DFT results

Crystal, Space group, Functional, Calculated bandgap energy [eV]
HZO (HfZrO4), I-4m2, PBE0, 6.50